Simulation summary

In-Ga-Zn oxide (amorphous, 3:2:1 metal atomic ratio), In atom (bonded to 6 O; to 5 O without the defect; 3.72 Å from the defect) at an O vacancy holding one H (charge -1; as H on metal; the missing O was bonded to 1 In, 2 Ga and 1 Zn; nearest metals Ga at 1.8 Å, In at 1.9 Å, Ga at 2.3 Å, Zn at 2.3 Å and Ga at 3.5 Å) / r²SCAN (remark: not checked against measurements; a learned potential made the glass; metals trap two of the electrons, and in HSE06 such forms are almost never as stable as charge +1; without the cell's charged background, about 0.2 eV higher per unit of positive charge; with the core hole its sign may differ) / initial-state In 1s binding-energy shift (relative to its element's mean in the defect-free film): -0.10 eV / initial-state In 1s binding-energy shift (relative to the same atom without the defect): 0.02 eV
an O vacancy near the interface of monoclinic ZrO2(001) on amorphous SiO2, 6.2 Å into the amorphous SiO2 from interface 2, at a site bonded to 2 Si / HSE06 (remark: one site in one model) / net spin moment (charge state +2): 0.00 μB / shortest distance across the vacancy, Si-Si (charge state +2): 4.43 Å
Σ7 (0001) twist grain boundary in hcp Hf / r2SCAN + Landauer transport (remark: this method missed its lab check; may include another fault beside the boundary) / specific resistance: 2.40 fΩ m² / mean electron reflection probability: 58.1 % / Landauer conductance per area: 0.2416 ×10¹⁵ S/m²
amorphous SiO2 layer between (110)-oriented tungsten electrodes with an additional 1.8 oxygen atoms per square nanometre, O atom (bonded to 1 Si at 1.64 Å and 2 W at 2.07 to 2.20 Å; 2.5 Å from the defect's centre; 1.6 Å into the amorphous SiO2 from the electrode's outer plane) at a W vacancy (in the electrode's outer plane) in a stack / LAK ΔSCF on r2SCAN geometries (remark: atoms' shifts narrowly missed their lab check; one small model of the interface; the stack has a lower, rebuilt form; the oxide's binding energies are probably too high) / core-level O 1s binding energy (from the Fermi level, calibrated to one measured line): 531.42 eV
reaction NH* → H* + N* on Al/Co-terminated CoAl(110) precovered with 6.6 Al(CH3) per nm², slab cell with a surface area of 0.91 nm² / rev-vdW-DF2 (remark: the barrier may be too high, as the path starts above the reactants' lowest state; the layer rearranges into a higher form than its reference, and a lower one may exist) / N-H distance in the transition state (breaking bond): 1.46 Å / magnitude of the transition state's imaginary frequency (rigid slab): 1249 cm-1 / net Bader charge on the adsorbate in the transition state: -1.51 e / zero-point correction to the forward barrier: -0.19 eV
WSi2 (I4/mmm), Fe migration by the interstitial mechanism / PBEsol on r2SCAN geometries / magnetic moment of Fe (at the transition state): 0 μB
perovskite BaTiO3:La,Ga (1 La_Ba + 1 Ga_Ti per 8 f.u.), stress-free crystal modeled by one SQS with R3m symmetry, pseudocubic lattice constants a ≤ b ≤ c / PBEsol (remark: not checked against measurements; the cell is polar, so this may be a frozen ferroelectric's response; includes local shifts around the defects) / ionic polarization from formal charges: 16.5 μC/cm²
hydroxylated (001) face of anatase-phase TiO2 bearing 4.7 terminal OH groups per square nanometer, O atom (bonded to C, and to Ti of the surface) of intact adsorbed MeCHO, 0.78 nm⁻² coverage / r2SCAN on r2SCAN+rVV10 geometries (remark: the real surface's full reconstruction is left out; at best metastable, as a reacted form is lower; less sure, as electrons probably drifted into a level that the hole pulls down) / Bader charge of O (with the core hole, counting its charge): -0.70 e / adsorbate's gain of Bader electrons with the core hole (which overstates the charge transfer): 0.20
HfO2:(Sr,W) in the polar Pca2₁ phase, on 6.25% and 6.25% of cation sites respectively, σ = 0, Hf28Sr2W2O64 SQS (one configuration), homogeneous P reversal through Pbcm, O anions traversing the metal planes / LDA (remark: not checked against measurements) / switching barrier: 141.4 meV per formula unit / energy of the reversed state relative to the start, with the dopants left in place: 0.6 meV per formula unit / spontaneous polarization (half the charge switched along c): 67.9 μC/cm²
In-Ga-Zn oxide (amorphous, 4:2:3 metal atomic ratio), In atom (bonded to 5 O; 3.58 Å from the defect) at an O vacancy (charge 0; the missing O was bonded to 2 In and 2 Zn; nearest metals Zn at 1.8 Å, In at 1.9 Å, Zn at 2.1 Å, In at 2.4 Å and Ga at 3.4 Å) / HSE06 on r2SCAN geometries (remark: such values missed their lab check, which had only other elements; a learned potential made the glass) / quadrupole coupling C_Q of ¹¹⁵In: 171 MHz
gaseous Ti(OtBu)3, name: tris(tert-butoxo)titanium / G0W0@ωB97X-D3(BJ)//ωB97X-D3(BJ) (remark: not checked against measurements) / binding energy of occupied level 1 (counted from the highest, with levels of like energy grouped): 6.9 eV / binding energy of occupied level 2 (counted from the highest, with levels of like energy grouped): 9.5 eV / binding energy of occupied level 3 (counted from the highest, with levels of like energy grouped): 9.9 eV / binding energy of occupied level 4 (counted from the highest, with levels of like energy grouped): 10.2 eV / binding energy of occupied level 5 (counted from the highest, with levels of like energy grouped): 10.4 eV / binding energy of occupied level 6 (counted from the highest, with levels of like energy grouped): 12.4 eV
In-Ga-Zn oxide (amorphous, 5:1:6 metal atomic ratio), Zn atom (neighbours O at 1.86, 1.92, 1.98 and 2.29 Å; nearest metal Zn at 2.70 Å; 2.68 Å from the defect) at an O vacancy (charge +2; the missing O was bonded to 1 In and 2 Zn; nearest metals In at 2.2 Å, Zn at 2.7 Å, Zn at 2.8 Å, Zn at 2.8 Å and Zn at 3.0 Å) / HSE06 ΔSCF on r2SCAN geometries (remark: not checked against measurements; a learned potential made the glass; includes a lasting rearrangement of the glass; without the cell's charged background, about 0.2 eV higher per unit of positive charge) / core-level Zn 2p binding-energy shift (relative to its element's mean in the defect-free film): 0.46 eV
an extra Ir atom in amorphous Si2N2O, mean over cells' lowest sites / r²SCAN (remark: not checked against measurements; a learned potential made the glass; the guest binds to a flaw of the glass in some cells) / transition level above valence band (+1/0): 0.35 eV / transition level above valence band (0/-1): 1.55 eV
a Ge dangling bond (backed by three Ge) with added OH near the interface of HfO2 on Ge(001), 0.4 Å into the Ge from interface 1, the upper (001) face of Ge against HfO2 / HISS (remark: one site in one model; shallow levels aren't counted; a lower structure may be missing; the passivant also bonds to other atoms; includes a wider rearrangement of the stack) / stable charge across the gap of Ge: 0.00 e
added B atom in a-Ru50Zr50, initially placed in the largest voids and relaxed, averaged over sites / PBEsol on r2SCAN geometries (remark: the same calculation in r2SCAN missed its lab check; a learned potential made the glass; single hops understate the barrier to diffusion) / barrier of the easiest single hop: 0.75 eV
InN (space group P6_3mc) doped with 8.9×10²⁰ cm⁻³ of Si replacing 2.78% of the In atoms, periodic neutral impurities, r2SCAN lattice of the undoped host, spin-orbit coupling neglected / r²SCAN (remark: not checked against measurements) / band velocity relative to the undoped band's (corrected for the array's band folding, at the Fermi surface): 0.99 / spectral weight kept by the unfolded band (at the Fermi surface): 95 % / share of the band on Si (at the Fermi surface): 0.7 % / share of the band on the replaced atom before doping (at the Fermi surface): 1.1 %